First-principles data

At the r2SCAN+rVV10 level, Mn_{i} in orthorhombic GeSe (remark: a lower state may be missing) shows an unpaired electron count at charge +2 of 5, an unpaired electron count at charge 0 of 5 and an unpaired electron count at charge -1 of 4.
At the PBEsol on HSE06 geometries level, Y on Zr's site in monoclinic ZrO2 (P21/c) (charge +1, spin 1, about C1 symmetry, nucleus: Zr with 7 O at 2.09 to 2.17 Å, 2.17 Å from the atom with the most spin) (remark: a lower, rearranged state exists; the isotropic part lacks core polarization) shows a ⁹¹Zr dipolar hyperfine term T (A∥ = a_iso + 2T) of 0.19 MHz.
At the DD-r2SCAN level, the Al_{Si}-As_{Si} complex in alpha-quartz SiO2 (μ_tot(q = -1) = 1 μB, μ_tot(q = -2) = 0 μB) (remark: one charge is never the lowest (negative U); the pair isn't bound at some charges; such barriers missed their lab check, and real ones can be far lower) shows a classical electron trapping barrier from configuration-coordinate potential energy curves, defect charge -1 before capture of 0.18 eV and a Marcus barrier for conduction-band electron capture by the -1 charge state of 0.25 eV.
At the G0W0@ωB97X-D3(BJ)//ωB97X-D3(BJ) level, gaseous NbI (name: niobium monoiodide) (remark: not checked against measurements) shows a negative of the energy of occupied level 7 relative to vacuum, counted from the highest, degenerate levels grouped of 10.2 eV, a negative of the energy of occupied level 8 relative to vacuum, counted from the highest, degenerate levels grouped of 10.5 eV, a negative of the energy of occupied level 9 relative to vacuum, counted from the highest, degenerate levels grouped of 20.0 eV, a negative of the energy of occupied level 10 relative to vacuum, counted from the highest, degenerate levels grouped of 37.6 eV and a negative of the energy of occupied level 11 relative to vacuum, counted from the highest, degenerate levels grouped of 38.8 eV.
At the optB88-vdW//rev-vdW-DF2 level, the reaction chd* → cyclo[CH2CHCHCHCHCH]* + H* on Si/Ti-terminated C54-TiSi2(131) (axes a < b < c) (chd: 1,3-cyclohexadiene) (remark: not checked against measurements) shows an energy of reaction with all species adsorbed separately of 0.14 eV.
At the r²SCAN level, a freestanding [0001]-oriented nanowire, 0.43 nm in diameter, of WC (P-6m2) (modeled as a periodic W2C2 cell of 4 atoms) (remark: not checked against measurements; partly reconstructed from the ideal cut; magnetic here, unlike the bulk, perhaps spuriously) shows a formation energy per atom relative to the parent bulk crystal at 0 K of 2.634 eV per atom and an excess energy normalized by the nominal surface area at 0 K of 4.37 J/m².
According to rev-vdW-DF2 on r2SCAN+rVV10 geometries, one N2 molecule in amorphous GeO2 (at one cell's lowest site, centred 2.77 Å from the nearest atom of the undisturbed glass, closest contact N to O 2.85 Å) (remark: not checked against measurements; a learned potential made the glass) has a solution energy E_sol (gas-phase reference, negative = bound) of -0.23 eV.
According to RPBE//rev-vdW-DF2, the reaction RuCl2(CO)2* → RuCl2(CO)* + CO* on Al/Ru-terminated RuAl(110) (remark: this method puts whole depositions too far uphill) has an energy of reaction with all species adsorbed separately of -0.29 eV.
At the TASK level, a missing Se atom near the interface between an amorphous Al2O3 overlayer and monolayer WSe2 (interface 1, 1.6 Å into the single-layer WSe2, bonded to 3 W) (remark: one site in one model; includes a wider rearrangement of the stack; the same calculation in HSE06 missed its lab check) shows a defect level (0/-1) above the valence band edge of monolayer WSe2 of 1.22 eV.
At the r2SCAN+rVV10 level, a shorted capacitor of polar (Pca21) Hf0.5Zr0.5O2 (001) between O-ended IrO2(100) electrodes (8 cation planes thick, ordered alloy, rutile IrO2 strained to fit the film, abrupt single-domain model, polarization counted from cubic fluorite, with 1/2 O added and 1/2 H added for each outermost cation at its top interface, polarized toward the top interface) (remark: not checked against measurements; the reference film became distorted at an interface; includes any change in the interface's reconstruction) shows a ΔE (stoichiometric to hydroxylated interface, O2 and H2 references, 0 K, uncorrected) of -2.24 eV per OH added.
According to PBE0-D3(BJ)/SMD//B3LYP-D4, the aqueous reaction HF + H16GeO2Si9 (SMILES [OH][Ge]1([OH])[SiH]2[SiH2][SiH]3[SiH2][SiH]([SiH2]2)[SiH2][SiH]1[SiH2]3) → H17FGeO2Si9 (SMILES [OH][Ge]([OH])([F])[SiH]1[SiH2][SiH]2[SiH2][SiH2][SiH2][SiH]([SiH2]2)[SiH2]1) (undissociated molecules at 1 mol/L in pure water, no explicit solvent) (remark: checked against only a few measurements; the continuum hydrates HF too weakly) has a Δ_rG(25 °C) of -14.4 kJ mol⁻¹.
At the HSE06 on r2SCAN geometries level, an O atom (bonded to 3 In and 1 Zn; 2.89 Å from the defect) at an O vacancy holding two H (charge +2; as one H on metal and a hydroxyl; the missing O was bonded to 3 In; nearest metals In at 2.0 Å, In at 2.1 Å, In at 2.3 Å, Zn at 3.4 Å and In at 3.6 Å) in amorphous In-Zn oxide (In:Zn = 5:1) (remark: such values missed their lab check; a learned potential made the glass) shows a ¹⁷O quadrupolar coupling constant C_Q of -2.30 MHz.